Computed values

In3PAsSb (Cm), ε_biax = +2.25% in the (001) plane by r2SCAN+D3(BJ) (remark: doubtful: the gap is so narrow that the bands may be crossed or inverted) → calculated smallest direct gap 0.136 eV
CdLi6O4 (P4_2/nmc), cell parameters taken from Li6ZnO4 by HSE06 → calculated smallest direct gap 4.755 eV
TiHf2S3Se3, nanosheet by rev-vdW-DF2 → calculated smallest direct gap 0.740 eV
Be3Cd3SSe5 (P3m1), ε_biax = -4.5% in the (0001) plane by PBEsol → calculated smallest direct gap 0.261 eV